DFT results

chalcopyrite silver indium diselenide in I-42d, #122, (1 0 1) face, outermost layer Ag, subsurface Se and Ag and, on the other side, outermost layer Se, subsurface In, Se and In by r²SCAN+rVV10 → mean surface energy 0.46 J/m², mean tensile surface stress averaged over directions 0.2 N/m
Cu2GaAlS4 in I-4, (101) surface, ending in S over Ga, S and Al and, on the other side, ending in Cu over S, Cu, S and Al by r2SCAN meta-GGA → mean surface energy 0.57 J/m², mean tensile surface stress averaged over directions -0.1 N/m
AuMg4Sr in Pmma, #51, (1 0 1) face, outermost layer Mg, subsurface Sr and, on the other side, outermost layer Sr, subsurface Mg by r2SCAN meta-GGA → mean surface energy 0.74 J/m², mean tensile surface stress averaged over directions 0.4 N/m
AlZnNb in Imma, #74, (0 1 1) face, outermost layer Zn2Al, subsurface Nb and, on the other side, outermost layer Nb, subsurface Al by r2SCAN meta-GGA → mean surface energy 2.01 J/m², mean tensile surface stress averaged over directions 2.0 N/m
La2Rh3Ir in R-3m, (10-11) surface, ending in Rh over La and, on the other side, ending in La over Rh2Ir by r2SCAN meta-GGA → mean surface energy 1.62 J/m², mean tensile surface stress averaged over directions 3.2 N/m
ordered CuGaTe0.5S1.5 in C2, #5, (1 1 -1) face, outermost layer Cu, subsurface 2 S and, on the other side, outermost layer CuGaTeS, subsurface Ga by r2SCAN meta-GGA → mean surface energy 0.44 J/m², mean tensile surface stress averaged over directions 0.4 N/m
Mg5Y3 in Cmmm, #65, (0 1 0) face, outermost layer Y, subsurface 2 Mg and, on the other side, outermost layer YMg3, subsurface Y by r2SCAN meta-GGA → mean surface energy 0.98 J/m², mean tensile surface stress averaged over directions 0.4 N/m
Ba5Ga2Al3Sn in P-6m2, (0001) surface, ending in Ba over BaGa and, on the other side, ending in BaSn over Ba by r2SCAN meta-GGA → mean surface energy 0.54 J/m², mean tensile surface stress averaged over directions 0.5 N/m
ZnMnAl4Se8 in P-4, (110) surface, ending in ZnAlSe2 (out of ZnMnAl2Se4) over Al2Se4 and, on the other side, ending in MnAlSe2 (out of ZnMnAl2Se4) over Al2Se4 by r²SCAN+rVV10 → mean surface energy 0.75 J/m², filled surface states above valence top 0.49 eV, empty surface states below conduction bottom 0.29 eV, mean tensile surface stress averaged over directions 0.3 N/m
chalcopyrite SnBeAs2 in I-42d, #122, (1 0 1) face, outermost layer half a layer of Be, subsurface As by r2SCAN meta-GGA → mean surface energy 0.98 J/m², mean tensile surface stress averaged over directions 0.9 N/m
CuHg2GaTe4 in I-42m, (110) surface, ending in CuGaTe2 over Hg2Te2 and, on the other side, ending in Hg2Te2 over CuGaTe2 by r²SCAN+rVV10 → mean surface energy 0.36 J/m², mean tensile surface stress averaged over directions 0.3 N/m
AgYSi in P-62m, #189, (0001) face, outermost layer Ag3Si2, subsurface Y3Si and, on the other side, outermost layer Y3Si, subsurface Ag3Si2 by r2SCAN meta-GGA → mean surface energy 1.75 J/m², mean tensile surface stress averaged over directions 1.1 N/m
Ag2YSi2 in I4/mmm, #139, (0 0 1) face, outermost layer 2 Ag, subsurface Si and, on the other side, outermost layer Si, subsurface Y by r2SCAN meta-GGA → mean surface energy 1.31 J/m², mean tensile surface stress averaged over directions 1.6 N/m
Sn2AgSb3 in Cc, #9, (1 1 -1) face, outermost layer half a layer of AgSn, subsurface 2 Sb and, on the other side, outermost layer half a layer of AgSn, subsurface Sb and Sb by r²SCAN+rVV10 → mean surface energy 0.59 J/m², mean tensile surface stress averaged over directions 1.4 N/m
ordered W0.75Mo0.25Se2 in P-6m2, #187, (0001) face, outermost layer Se, subsurface W, Se, Se, W, Se, Se and Mo and, on the other side, outermost layer Se, subsurface W, Se, Se and Mo by r²SCAN+rVV10 → mean surface energy 0.20 J/m², cleavage energy 24.7 meV/Å², mean tensile surface stress averaged over directions 0.0 N/m
Ti5NbSb2 in P-4m2, (110) surface, ending in 2 Sb over 2 Ti and, on the other side, ending in 2 Ti over TiNb by r2SCAN meta-GGA → mean surface energy 1.66 J/m², mean tensile surface stress averaged over directions 2.2 N/m